When MgB2O4 (space group C2/c) is calculated with SevenNet-l3i5 (machine-learned potential), the bulk modulus B is 136 GPa.
When CaTaNO2 (space group P4mm) is calculated with PBEsol, the bulk modulus B is 130 GPa.
We ran SevenNet-l3i5 (machine-learned potential) on Ba2SbAsO7 (space group Imma) and found that its bulk modulus B is 121 GPa.
When ordered Pd5Zn0.5Hg0.5 (space group C2/m) is calculated with PBEsol, the bulk modulus B is 188 GPa.